Calculated properties

Calculations on a neutral Li-on-Hg antisite in NaLiHg in P-6m2 (36-atom cell, from the pure elements) with GGA-PBE yield a defect formation energy of 0.38 eV. Calculations on La<sub>2</sub>Ni<sub>2</sub>Pd<sub>2</sub>Zn<sub>3</sub>Ge<sub>3</sub> in P-3m1, no. 164 with r²SCAN (remark: doubtful: it includes the strain energy of another functional's geometry) yield a mixing energy relative to La<sub>2</sub>Pd<sub>4</sub>Zn<sub>3</sub>Ge<sub>3</sub> and La<sub>2</sub>Ni<sub>4</sub>Zn<sub>3</sub>Ge<sub>3</sub> in the P6/mmm structure of 23.82 meV atom⁻¹.